Calculated properties

Within HSE06 on r²SCAN geometries, 4H-SiC (P63mc) with Bi on 2.78% of the C sites (1.3×10²¹ cm⁻³) (periodic array of neutral dopants, site beside 4 Si (hexagonal), at the undoped r2SCAN lattice, site symmetry 3m, no spin-orbit coupling) (remark: not checked against measurements) is found to have a calculated band gap of the undoped host of 3.137 eV.